{"formula": "ScZnGaSi", "sg": "Pmmm", "xc": "PBEsol", "formation energy [eV/atom]": -0.46}
{"formula": "CaMg2Ga4", "sg": "I4/mmm", "xc": "HSE06", "volume [Å³/atom]": 20.4}